DFT results

Compound & System & Theory & Remark & Result \\
\hline
reaction Mo(N(CH3)2)2* → Mo(CH3NCH2)(N(CH3)2)* + H* on Si-terminated tetragonal MoSi2(112) & - & harmonic transition-state theory on RPBE//rev-vdW-DF2 & the barrier may be too low, as DFT didn't follow the whole path & base-10 logarithm of the forward reaction rate constant in s⁻¹ at 200 °C 5.5; base-10 logarithm of the forward reaction rate constant in s⁻¹ at 300 °C 6.7; base-10 logarithm of the forward reaction rate constant in s⁻¹ at 400 °C 7.6; log10 k$_{b}$ (s⁻¹ per site, unit coverages) at 300 °C 7.4 \\
reaction of the HF$_{2}$⁻ anion with Si(OH)$_{3}$–OSiH$_{3}$ (model compound for SiO$_{2}$) that cleaves the Si–O linkage in water & no further explicit waters, etchant at 1 mol/L, associative path & ωB97M-V/SMD//B3LYP-D4 & this method missed its lab check; with so few waters the separated reactants lie too high, so the etchant seems too reactive & gas-phase electronic contribution to ΔG‡ at 25 °C 29.6 kJ mol⁻¹; continuum solvation component of the Gibbs free energy barrier at 25 °C -2.9 kJ mol⁻¹; ZPE correction to the activation free energy at 25 °C 1.2 kJ mol⁻¹; finite-temperature enthalpy correction to the Gibbs free energy barrier (without ZPVE) at 25 °C -3.3 kJ mol⁻¹; entropic contribution (−TΔS‡) to the Gibbs free energy of activation at 25 °C 11.1 kJ mol⁻¹ \\
Ar–Ga pair (neutral atoms, isolated) & state: lowest found, energy reference: free atoms & scalar-relativistic r²SCAN & not checked against measurements & interaction energy at a separation of 0.2 Å 10438.7 eV; interaction energy at a separation of 0.25 Å 6421.8 eV; interaction energy at a separation of 0.3 Å 4138.4 eV; interaction energy at a separation of 0.35 Å 2803.5 eV; interaction energy at a separation of 0.4 Å 1989.2 eV; interaction energy at a separation of 0.45 Å 1462.9 eV \\
amorphous HfO2 with 6.7 OH per nm² & surface O atom (bonded to H and Hf, and to Hf of the adsorbate; level with the adsorbate-free surface's top heavy atom; one of 2 alike) beside intact adsorbed HfI4, coverage 0.84 per nm² & r²SCAN on r²SCAN+rVV10 geometries & one small patch, and a learned potential made the glass & O Bader charge (ground state) -1.30 e; final-state Bader charge of O, including the core-hole charge -0.82 e \\
reaction CH$_{2}$CCH$_{2}$* + O* → CH$_{2}$CCH* + OH* on the Mo(321) surface & - & rev-vdW-DF2 & not checked against measurements & reaction energy at infinite separation of the adsorbed species 0.01 eV \\
bare Si(100), with buckled dimers (p(2×2)) & N atom (bonded to 2 H and C, and to Si of the surface) of intact adsorbed MeNH2, coverage 0.85 per nm² & r²SCAN ΔSCF on r²SCAN+rVV10 geometries & - & BE(N 1s) relative to E$_{vac}$ of the surface prior to adsorption (single-line experimental calibration) 406.60 eV \\
β-Si$_{3}$N$_{4}$(0001) with surface group densities of 6.0 nm⁻² for NH$_{2}$ and 6.0 nm⁻² for NH & etch step (*N)2SnF2 + HF(g) + H2O(g) → (*N)SnF3···*NH + H2O(g) (HF adding across the Sn-N back bond, with H2O as the proton's relay; once the site has reacted with 1 HF; Sn in place of the reacting Si atom; the site also has a dative bond to *NH2), simulation cell of 1.50 nm² & r²SCAN+rVV10 & - & position of the slab's highest occupied electronic level after the step and loss of any gaseous product (vacuum level set to zero) -4.97 eV; lowest unoccupied eigenvalue of the reacted slab, referenced to the vacuum level, with no gas-phase products present -0.98 eV; outward surface dipole change per cell from before to after the step, with any gas-phase product removed -0.21 e Å \\
an isolated pair of neutral Ti and Cr atoms & lowest electronic state found, relative to the separate atoms & scalar-relativistic MP2 & not checked against measurements; less sure, as one determinant describes the pair poorly; far from CCSD(T), as second order isn't enough & interaction energy at a separation of 1.4 Å -5.184 eV; interaction energy at a separation of 1.5 Å -6.769 eV; interaction energy at a separation of 1.6 Å -3.581 eV \\